We ran PET-OMAD-S (machine-learned potential) on K3Sr3P2Sb (space group P-62m) and found that its polycrystalline shear modulus in the Voigt-Reuss-Hill approximation is 6.58 GPa, its E_Hill is 18.42 GPa, its C11 is 41.90 GPa, its C12 is 39.98 GPa, its C13 is 14.03 GPa and its C33 is 54.60 GPa. We ran GGA-PBEsol on LaZnSi (space group P63/mmc) and found that its D(E) averaged from about 0.2 eV below to about 0.2 eV above EF is 0.757 states/eV per atom, its polycrystalline shear modulus in the Voigt-Reuss-Hill approximation is 61.26 GPa, its E_Hill is 147.9 GPa, its C11 is 181.9 GPa, its C12 is 44.89 GPa and its C13 is 48.38 GPa. We ran HSE on TlGa2AlAs4 (space group I-42m) and found that its K0 is 66 GPa. When ordered Mg0.2Cd0.4Hg0.4Se (space group Imm2) is calculated with GGA-PBEsol, the lowest optical phonon frequency at Γ (imaginary shown as negative) is 20.02 cm^-1 and the lattice thermal conductivity (κxx + κyy + κzz)/3 at room temperature with one isotope per element is 1.321 W m⁻¹ K⁻¹. We ran MACE-MPA-0 (machine-learned potential) on La3Au2Zn (space group P4/mmm) and found that its volume is 26.9 A^3/atom. When W2Ru3Ir3 (space group Amm2) is calculated with r2SCAN+SOC, the formation energy from the elements is -0.28 eV atom⁻¹. We ran r²SCAN on wurtzite InP (space group P63mc) (-1.6% biaxial strain in the (11-20) plane) and found that its strain perpendicular to the (11-20) plane is 1.240 %. When NbPd4 (space group I4/m) is calculated with r2SCAN-L, the D(E) averaged from about 0.2 eV below to about 0.2 eV above EF is 0.762 states/eV per atom.